Calculations on Co$_3$Ni$_7$ (Amm2) (-1% uniaxial strain along [100]) with rMS-RPBEl yield a N(E) within ~0.2 eV of E$_F$ of 0.895 states/eV per atom, a spin polarization near E$_F$ of -67.17 % and a highest spin magnetic moment among all atomic sites of 1.859 μ_B. With DFT (r2SCAN), we obtain for ZrTiAs$_2$Se$_2$ (Imm2) a N(E) within ~0.4 eV of E$_F$ of 0.221 states/eV per atom. With hybrid DFT (HSE06), we obtain for Cd3ZnS3Te (P3m1) (at 3 GPa) a calculated bandgap energy of 0.7 eV. With optB88-vdW, we obtain for Nb$_4$InAlC$_2$ (P$\bar{6}$m2) (on the lattice of V4InAlC2) a N(E) within ~0.2 eV of E$_F$ of 0.370 states/eV per atom. With GW (G₀W₀@HSE06), we obtain for Li$_6$PO$_5$I (F$\bar{4}$3m) (+2% biaxial strain in the (001) plane) a calculated bandgap energy of 8.2 eV. With DFT (PBEsol), we obtain for MoNi$_3$ (R$\bar{3}$m) a N(E) within ~0.2 eV of E$_F$ of 1.557 states/eV per atom, an avg. Fermi velocity v$_F$ of 2.419 10⁵ m/s, a spin polarization near E$_F$ of -26.92 %, a Voigt–Reuss–Hill shear modulus of 62.69 GPa, a polycrystalline Young's modulus (Hill) of 172.3 GPa and an elastic stiffness constant C$_{11}$ of 326.6 GPa. With rev-vdW-DF2, we obtain for AsSe (P2$_1$/c) (at 2 GPa) a m$_h$* (harmonic average over directions) of 0.598 m_0. With r2SCAN+D3(BJ), we obtain for C$_8$H$_{20}$AsLiO$_4$ (C2/c) (at 12 GPa) (remark: without LO-TO splitting) a top zone-centre optical mode of 3231 cm-1. With DFT (LDA), we obtain for C$_8$H$_7$BrO$_2$Ru (P$\bar{1}$) (remark: doubtful: the cell isn't fully relaxed) a calculated bandgap energy of 2.5 eV. Calculations on Mg$_4$Ag$_3$Ge (R$\bar{3}$m) with DFT (r2SCAN) yield a N(E) within ~0.2 eV of E$_F$ of 0.270 states/eV per atom. With DFT (r2SCAN), we obtain for AgAuIn$_2$Te$_4$ (I$\bar{4}$2m) a density ρ of 6.445 g cm⁻³, an avg. NN distance r$_{NN}$ of 2.766 Å, a lattice parameter a of 6.434 Å, a unit-cell parameter c of 13.00 Å and an avg. NN distance at the Au site (4 neighbors) of 2.736 Å. With SCAN, we obtain for ZrNb$_3$Si$_2$ (Fmm2) (remark: doubtful: it includes the strain energy of another functional's geometry) a formation energy of -0.6 eV atom⁻¹. Calculations on ZrCuSi (P63/mmc) with DFT (PBEsol) yield a formation energy of -0.7 eV atom⁻¹. Calculations on Hf$_2$Zr$_2$CrN$_5$ (Immm) (spins alternating (001) planes) with DFT (PBEsol) yield a density ρ of 9.917 g cm⁻³ and an avg. NN distance r$_{NN}$ of 2.192 Å. With DFT (PBEsol), we obtain for Ti$_3$Mo$_2$Al (P4/mmm) a K$_0$ of 153 GPa. Calculations on VNO2Cl6 (Cmmm) with r2SCAN-L yield a m$_h$* (harmonic average over directions) of 2.652 m_0. Calculations on Y2Si2O7 (P21/m) with mBJ (remark: doubtful) yield a m$_h$* (harmonic average over directions) of 5.518 m_0. With r2SCAN+D3(BJ), we obtain for AsS$_3$F (Pc) (on the lattice of PS3F) a calculated direct band gap of 1.642 eV. With DFT (PBEsol), we obtain for Mn$_4$Pt$_2$CuAg (C222) (+2% biaxial strain in the (001) plane) a total magnetic moment per atom of 0.0 μB per atom. With PET-OMat-S (machine-learned potential), we obtain for Ni$_4$Ag$_3$ (I4/mmm) a mean atomic volume of 14 Å^3/atom. Calculations on tetragonal TlSe (I4/mcm) with MACE-MPA-0 (machine-learned potential) (remark: without LO-TO splitting) yield a top zone-centre optical mode of 184 cm-1. Calculations on CsNaLiNiO$_2$ (I$\bar{4}$m2) with PBEsol+SOC yield a N(E) within ~0.2 eV of E$_F$ of 0.740 states/eV per atom, a highest spin magnetic moment among all atomic sites of 0.753 μ_B and a magnitude of the largest atomic orbital magnetic moment of 0.218 μ_B. With hybrid DFT (HSE06), we obtain for SrCu$_2$GeS$_4$ (P3$_2$21) (+4.5% uniaxial strain along [11-20]) a calculated bandgap energy of 2.4 eV. When unstrained SrCu2GeS4 (trigonal) is measured, the band gap is 2.8 eV. Calculations on Eu$_2$O$_2$Se (P$\bar{3}$m1) (+4.5% uniaxial strain along [11-20]) with DFT (PBEsol) yield a total magnetic moment per atom of 2.4 μB per atom.